Within rev-vdW-DF2, hexagonal diamond elemental tin is found to have a wavenumber of the lowest-lying optical phonon at the Brillouin zone centre (negative if imaginary) of 24.53 1/cm.